DFT results

Ni3B [Pnma], (021) surface plane, without spin polarization / r²SCAN / surface energy 2.57 J/m²
Hf5CuBi3 [P63/mcm], (11-20) surface plane / r²SCAN / surface energy 1.11 J/m²
BaTeS3 [Pnma], (101) surface plane / r²SCAN+rVV10 / surface energy 0.39 J/m²
ErZnAsO [P4/nmm], (001) surface plane / r²SCAN / surface energy 0.81 J/m²
Ti2Ge3 [Cmce], (110) surface plane / r²SCAN / surface energy 1.28 J/m²
Pt7InSi2 [I4/mmm], (114) surface / r²SCAN / surface energy 1.67 J/m²
Cd5OS4 [I-4m2], (101) surface plane / r²SCAN+rVV10 / surface energy 0.69 J/m²
A15 Nb3Ge, (210) surface plane / r²SCAN / surface energy 2.11 J/m²
Sc2Mn3Cu9As7 [P-6], (21-30) surface plane / r²SCAN / surface energy 0.92 J/m²
ZrCd7 [Fm-3m], (111) surface plane / r²SCAN / surface energy 0.73 J/m²
Ba7SrTi8O24 [I4mm], (110) surface plane / r²SCAN+U / surface energy 1.31 J/m²
La3Ni4Ga4 [I-43m], (310) surface plane / r²SCAN / surface energy 1.31 J/m²
SrAg3Sb2 [P-3m1], (01-11) surface / r²SCAN (remark: perhaps lowered by a distortion) / surface energy 0.47 J/m²
Ta4NiGa [P4/mcc], (111) surface plane, without spin polarization / r²SCAN / surface energy 2.81 J/m²
Mn2Pd5Zn [Pbam], (001) surface plane / r²SCAN / surface energy 1.65 J/m²
Li3RhAl4 [I4/mmm], (112) surface plane / r²SCAN / surface energy 1.14 J/m²
Y2Ru2O7 pyrochlore, (110) surface plane / r²SCAN / surface energy 1.48 J/m²
As2TeS2 [C2/m], (201) surface plane / r²SCAN+rVV10 / surface energy 0.20 J/m²
MnPt5 [Cmmm], (151) surface plane / r²SCAN / surface energy 2.01 J/m²
CaPtGe [P213], (502) surface plane / r²SCAN (remark: perhaps lowered by a distortion) / surface energy 1.02 J/m²
Pd7Zn [Fm-3m], (111) surface plane / r²SCAN / surface energy 1.49 J/m²
LaAgO2 [R-3m], (01-12) surface plane / r²SCAN / surface energy 0.57 J/m²
Pr4CoSn8 [Pmm2], (112) surface / r²SCAN / surface energy 0.89 J/m²
alpha-B2O3 [P3121], (10-10) surface / r²SCAN / surface energy 0.63 J/m²; vs experimental value: B2O3 (phase not stated): mean surface energy = 0.096 J/m² (solid)
Ga4GeS4 [Pa-3], (110) surface plane / r²SCAN / surface energy 0.75 J/m²
RbMgI3 [P63/mmc], (21-30) surface plane / r²SCAN+rVV10 / surface energy 0.18 J/m²
TaTc [Pm-3m], (100) surface / r²SCAN / surface energy 3.39 J/m²
Ba3SnN [P63/mmc], (10-11) surface / r²SCAN+rVV10 / surface energy 0.58 J/m²
VMnGa5 [P4/mbm], (110) surface / r²SCAN / surface energy 1.10 J/m²
rhombohedral LaFeO3, (11-20) surface plane / r²SCAN / surface energy 1.11 J/m²
YGa3N4 [Cm], (010) surface plane / r²SCAN / surface energy 1.06 J/m²
Mg2Ni7 [C2/m], (20-1) surface plane / GGA-PBEsol / surface energy 2.00 J/m²